{"formula": "Na/B co-substituted wurtzite ZnO with cation-site fractions of 16.7% Na and 16.7% B", "case": "stress-free, one quasi-random Zn32Na8B8O48 cell, uniform polarization reversal through the layered hexagonal structure", "xc": "DFT (LDA)", "remark": "not checked against measurements", "energy difference between the reversed and initial states at fixed dopant positions [meV per formula unit]": 9.5, "Ps along c (ΔP/2) [μC/cm2]": 91.3}
{"formula": "hydroxylated α-Al2O3 (0001) with a bridging OH density of 15.3 nm⁻²", "case": "reaction O-ZrCl3* + H2O → O-ZrCl2(OH)* + HCl (co-reactant's ligand exchange; following O-H* + ZrCl4 → O-ZrCl3* + HCl; the grafted Zr is bonded to one O and two OH of the surface), 1.37 nm² cell", "xc": "HSE06-D3(BJ)//r2SCAN+rVV10", "computed electronic gap of the thin slab model with its surface states prior to the reaction step [eV]": 5.42, "highest occupied level of the slab relative to the vacuum level before the reaction [eV]": -7.87, "energy of the slab's lowest unoccupied state relative to the vacuum level before reaction [eV]": -2.45, "computed final-state band gap Eg of the thin slab (with surface states, without any gas-phase product) [eV]": 5.82, "highest occupied level of the slab relative to the vacuum level after the reaction and removal of any gaseous product [eV]": -7.43, "E_LUMO − E_vac of the slab after reaction, with any gaseous byproduct removed [eV]": -1.60}
{"formula": "reaction Ru(CH2CHCH2)2(cod)* → Ru(CH2CHCH2)(CH2CCH2)(cod)* + H* on Ru(0001) precovered with 7.5 CO per nm²", "case": "1.59 nm² cell, cod: 1,5-cyclooctadiene", "xc": "r2SCAN+rVV10//rev-vdW-DF2", "remark": "the same calculation in rev-vdW-DF2 missed its lab check on clean surfaces' barriers; the clean surface's value is doubtful; it binds differently on the clean surface", "TS energy shift, covered minus clean surface, gas-referenced [eV]": 0.05}
{"formula": "zincblende zinc telluride", "case": "substitutional Br on the Te site (Br_Te)", "xc": "r2SCAN+rVV10", "QTAIM charge of the Br atom with the defect in the +1 charge state [e]": -0.60, "QTAIM charge of the Br atom with the defect in the -1 charge state [e]": -0.61}